fluorinated (-111) surface of monoclinic HfO2 with 18.3 F atoms per nm², reaction Hf(SCH3)2* + F* + CH3SH(g) → Hf(SCH3)3* + HF(g) at a top Hf atom (originally bonded to 6 F; already out on the surface, 6.3 Å from its lattice site), rebuilt surface, 1.31 nm² simulation cell by rev-vdW-DF2//r²SCAN+rVV10 (remark: not checked against measurements; includes a rearrangement of the surface; the surface has many rebuilt forms, and lower ones may exist; the surface is metastable, as it has a lower form) => reaction energy of the ligand's uptake 0.80 eV